Calculations on Mn3CrHf2 (R-3m) with DFT (r2SCAN) (remark: doubtful) yield a density of states within about 0.2 eV of the Fermi level of 0.618 states/eV per atom, a spin polarisation near the Fermi level of 2.06 % and a largest spin moment on one atom of 2.749 μB.